Computed values

compound & space group & functional & result & lab value \\
\hline
trigonal Ca$_{2}$ThS$_{3}$ & P$\bar{3}$m1, #164 & r2SCAN meta-GGA & density 4.87 g/cm³; energy above competing phases 22 meV/atom; cohesive energy 5.46 eV/atom; states at Fermi level 0.16 per eV per atom & - \\
delta-AlO(OH) & Pmn2$_{1}$, #31 & r2SCAN+D4 & density 3.56 g/cm³; energy above competing phases 24 meV/atom & density = 3.533 g/cm³ (δ) \\
InGaSe3 & P61 & r2SCAN meta-GGA & density 5.12 g/cm³; energy above competing phases -12 meV/atom; cohesive energy 3.27 eV/atom & - \\
CuSnTaS5 & P21/m & r2SCAN+rVV10 & density 5.20 g/cm³; energy above competing phases 37 meV/atom; cohesive energy 4.65 eV/atom & - \\
ullmannite-type PdSbTe & - & r2SCAN+rVV10 & density 8.31 g/cm³; energy above competing phases -33 meV/atom; cohesive energy 3.63 eV/atom; states at Fermi level 0.44 per eV per atom & - \\
monoclinic Ti$_{2}$O$_{3}$F & C2/m, #12 & r2SCAN+rVV10 & density 4.03 g/cm³; energy above competing phases 100 meV/atom; cohesive energy 6.54 eV/atom; states at Fermi level 0.33 per eV per atom & Ti2O3F (rutile, P42/mnm): density = 4.26 g/cm³ (X-ray density, X-ray cell) \\
rhombohedral RaRuCl$_{6}$ & R$\bar{3}$m, #166 & r2SCAN+rVV10 & density 4.35 g/cm³; energy above competing phases 15 meV/atom; cohesive energy 3.62 eV/atom & - \\
scheelite HoVO$_{4}$ & - & r2SCAN meta-GGA & density 6.68 g/cm³; energy above competing phases 22 meV/atom & - \\
monoclinic IBr$_{2}$Cl & P2$_{1}$/m, #11 & rev-vdW-DF2 & density 4.12 g/cm³; energy above competing phases 19 meV/atom & - \\
trigonal NbSCl & P$\bar{3}$m1, #164 & vdW-DF-cx & density 4.63 g/cm³ & - \\
orthorhombic BaPd & Cmcm, #63 & r2SCAN meta-GGA & density 6.61 g/cm³; energy above competing phases 9 meV/atom; cohesive energy 3.65 eV/atom; states at Fermi level 0.14 per eV per atom & - \\
YRh2Zn3 & Pma2 & DFT (PBEsol) & density 8.35 g/cm³; states at Fermi level 0.49 per eV per atom & - \\
CsLa2CuSe4 & Cmcm & r2SCAN meta-GGA & density 5.38 g/cm³; energy above competing phases -20 meV/atom; cohesive energy 4.66 eV/atom & - \\
NaAg2HS2 & P3m1 & r2SCAN meta-GGA & density 4.58 g/cm³ & - \\
orthorhombic LiSc$_{2}$NiC$_{4}$ & Immm, #71 & r2SCAN meta-GGA & density 3.98 g/cm³; energy above competing phases 90 meV/atom; cohesive energy 5.89 eV/atom; states at Fermi level 0.18 per eV per atom & - \\
rhombohedral NdAgTi$_{2}$O$_{6}$ & R32, #155 & r2SCAN meta-GGA & density 6.41 g/cm³; energy above competing phases 57 meV/atom & - \\
La3B2N4 & Immm & r2SCAN meta-GGA & density 6.40 g/cm³; energy above competing phases -17 meV/atom; cohesive energy 6.33 eV/atom; states at Fermi level 0.12 per eV per atom & density = 6.42 g/cm³ (orthorhombic, calculated from X-ray cell, X-ray diffraction) \\
trigonal CoNiSnSb & P3m1, #156 & r2SCAN meta-GGA & density 8.86 g/cm³; energy above competing phases 53 meV/atom; cohesive energy 3.90 eV/atom; states at Fermi level 0.54 per eV per atom & - \\
tetragonal HoBeSiH & P4/nmm, #129 & r2SCAN meta-GGA & density 6.48 g/cm³; states at Fermi level 0.124 per eV per atom & - \\
tetragonal CeRh$_{4}$B$_{4}$ & P4$_{2}$/nmc, #137 & r2SCAN meta-GGA & density 9.30 g/cm³; energy above competing phases 53 meV/atom; cohesive energy 6.21 eV/atom; states at Fermi level 0.51 per eV per atom & - \\
rhombohedral InSbO$_{3}$ & R$\bar{3}$, #148 & r2SCAN meta-GGA & density 5.32 g/cm³; energy above competing phases 41 meV/atom; cohesive energy 4.25 eV/atom & - \\
hexagonal CaAu$_{2}$Al & P6$_{3}$/mmc, #194 & DFT (PBE) & density 9.04 g/cm³; energy above competing phases 6 meV/atom; cohesive energy 3.53 eV/atom; states at Fermi level 0.38 per eV per atom & - \\
defect chalcopyrite ZnGa$_{2}$S$_{4}$ & I$\bar{4}$, #82 & r2SCAN meta-GGA & density 3.77 g/cm³; energy above competing phases -30 meV/atom; cohesive energy 3.60 eV/atom & density = 3.8 g/cm³ (defect chalcopyrite, structure assignment uncertain) \\
rhombohedral Be$_{4}$AlAsSe$_{4}$ & R3m, #160 & r2SCAN+rVV10 & density 4.11 g/cm³; cohesive energy 4.14 eV/atom & - \\
monoclinic KLaF$_{4}$ & Cm, #8 & r2SCAN meta-GGA & density 4.55 g/cm³; energy above competing phases -33 meV/atom; cohesive energy 5.40 eV/atom & - \\
Zr2Te3Br & P3m1 & rev-vdW-DF2 & density 6.16 g/cm³; energy above competing phases 48 meV/atom; states at Fermi level 0.50 per eV per atom & - \\
monoclinic KSr$_{3}$BiO$_{6}$ & C2, #5 & r2SCAN meta-GGA & density 5.12 g/cm³; energy above competing phases 80 meV/atom; cohesive energy 4.52 eV/atom & - \\
TiSn & P6/mmm & r2SCAN meta-GGA & density 6.10 g/cm³; cohesive energy 4.27 eV/atom; states at Fermi level 0.43 per eV per atom & - \\
BaUO2F4 & C2/m & r2SCAN meta-GGA & density 6.14 g/cm³; energy above competing phases -14 meV/atom; cohesive energy 5.84 eV/atom & - \\
cubic Zr$_{3}$InC & Pm$\bar{3}$m, #221 & r2SCAN meta-GGA & density 6.98 g/cm³; cohesive energy 6.06 eV/atom; states at Fermi level 0.45 per eV per atom & - \\
triclinic LiB$_{5}$CH$_{5}$ & P$\bar{1}$, #2 & r2SCAN meta-GGA & density 1.05 g/cm³; energy above competing phases 156 meV/atom; cohesive energy 4.49 eV/atom & - \\
simmonsite Na$_{2}$LiAlF$_{6}$ & - & r2SCAN meta-GGA & density 3.12 g/cm³; energy above competing phases 0 meV/atom; cohesive energy 4.70 eV/atom & - \\